rhombohedral Al3 As1 Ga1 P3 in R3m, no. 160, on the lattice of GaAl3P3Sb by GFN1-xTB (tight binding) => shear modulus (Hill average) 31.63 GPa, Young's modulus (Hill average) 79.89 GPa, elastic constant C11 102.0 GPa, elastic constant C12 34.64 GPa, elastic constant C13 29.92 GPa, elastic constant C33 112.2 GPa
cubic Ga4 Mn1 O8 Zn1 in F-43m, no. 216 by HSE03 => theoretical band gap 2.54 eV
monoclinic Cd2 Mg1 S3 in Cc, no. 9 by DFT (r2SCAN) => shear modulus (Hill average) 18.35 GPa, Young's modulus (Hill average) 50.02 GPa, Poisson's ratio (Hill average) 0.363, longitudinal speed of sound in a polycrystal 4.668 km/s, transverse speed of sound in a polycrystal 2.166 km/s
LiAlS2 in R3m by DFT (r2SCAN) => hole mass (harmonic mean over directions) 0.734 m_e, median energy of the optical transitions 7.431 eV
monoclinic Bi2 S1 Sb2 Te5 in P2/m, no. 10 by rev-vdW-DF2 => volume 32.5 Å³/atom
tetragonal Ag4 Ba2 In1 Si3 in P-4m2, no. 115 by DFT (r2SCAN) => theoretical band gap 0.00 eV
tetragonal Al2 Ba1 O6 Sn1 in P4/mmm, no. 123 by SevenNet-0 (machine-learned potential) => elastic constant C44 41.64 GPa, Poisson's ratio (Hill average) 0.419
triclinic F4 Sb1 in P1, no. 1 by rev-vdW-DF2 => hole mass (harmonic mean over directions) 1.454 m_e